First-principles data

According to GGA-PBEsol, rhombohedral PbSnS2 (R-3m) (remark: without LO-TO splitting) has a highest phonon wavenumber at q = 0 (without LO–TO splitting) of 227 1/cm.
According to r²SCAN, triclinic Cd2SnPbGe2P2As2 (P1) has an E_f of 0.0 eV/atom.